Calculated properties

rhombohedral Mn3Pd5Sn2 [R-3m, no. 166] by r2SCAN => G-modulus 32 GPa, elastic modulus (E) 90 GPa
rhombohedral La2Te [R-3m, no. 166] by r2SCAN+rVV10 => maximum on-site magnetic moment 0.20 Bohr magnetons, spontaneous magnetization 0.00 T, abs(P(E_F)) 0.00 %, energy change from FM to the most stable non-FM ordering -32 meV per magnetic atom
tetragonal Ti3Os2(001) [P4/mmm, no. 123] by r2SCAN => specific surface energy 1.89 J m⁻²
rhombohedral CsPrSe2(10-14) [R-3m, no. 166] by r2SCAN+rVV10 (remark: 4f levels left out) => ionisation energy 4.56 eV
orthorhombic K2CdO2 [Pbcn, no. 60] by r2SCANh => ΔE_f -1.28 eV/atom
orthorhombic CaNbO3 [Pnma, no. 62] by r2SCAN+rVV10 => ΔE_f -3.12 eV/atom
triclinic Ca16Zr15TiO48 [P-1, no. 2] by r2SCAN0 => cell volume per atom 12.6 Å³/atom
monoclinic Y7ScO12 [C2/c, no. 15] by HSE06 => calculated electronic band gap 5.57 eV
YIn(AsO4)2 [I-4m2] by a fit to the RPA's screening (on r2SCAN's bands) => inverse screening length μ 1.39 Å⁻¹
K3TaS4 [Pnma] by derived from HSE06, and from the study of self-trapping (r2SCAN+rVV10, with the carrier's self-interaction removed) => calculated band gap minus the self-trapped hole level depth 3.01 eV
triclinic AuHf8Zr7O32 [P1, no. 1] by r2SCAN => G-modulus 107 GPa, elastic modulus (E) 275 GPa
W13Mo3 [Amm2], (101) surface by r2SCAN => specific surface energy 3.62 J m⁻²
8H-zinc sulfide by r2SCAN+rVV10 => Wulff shape flatness 1
chalcopyrite BeGeAs2(102) by r2SCAN+rVV10 => specific surface energy 1.12 J m⁻²
orthorhombic GdPd2Ga [Pnma, no. 62] by r2SCAN => elongation of the crystal's equilibrium form 1.07, Wulff shape flatness 1.04, largest {hkl} Wulff area fraction 21.3 %, average surface energy γ_avg of the Wulff particle 1.30 J m⁻², ΔE_f (5 nm particle) -0.700 eV/atom, Wadell sphericity of the Wulff polyhedron 0.97
hexagonal RbYTe2 [P63/mmc, no. 194] by r2SCAN+rVV10 => cell volume per atom 36.8 Å³/atom
rhombohedral Ta4C2N [R-3m, no. 166] by PBEsol => G-modulus 168 GPa, elastic modulus (E) 425 GPa
monticellite (calcium magnesium orthosilicate) by G0W0 from r2SCAN, before the exciton => calculated E_g (G0W0, no excitonic correction) 8.05 eV
KCuSe [P63/mmc] by r2SCAN+rVV10 => net spin moment 0.00 Bohr magnetons per atom
trigonal Ca7Ta32VO88 [P312, no. 149] by HSE06 => calculated electronic band gap 2.70 eV
NiRh2S4 [Fd-3m], (100) surface by r2SCAN => r2SCAN energy change on adsorption of CH4 without dissociation -0.10 eV
zinc-blende CdS [F-43m] by r2SCAN => D_calc 4.73 g/cm^3, energy relative to the most stable decomposition products -415 meV atom⁻¹, cohesive energy E_c 2.81 eV/atom; vs expt.: density = 4.82 g/cm³ (cubic); CdS (P63mc): cohesive energy = 2.84 eV per atom (heats of formation)
rhombohedral TiSn(BO3)2 [R-3, no. 148] by r2SCAN+rVV10 => G-modulus 56 GPa, elastic modulus (E) 146 GPa
scheelite-type BaWO4 [I41/a] by DD-RSH-CAM with spin-orbit coupling => calculated excess of the smallest direct bandgap over the fundamental bandgap at the DD-RSH-CAM level 0.07 eV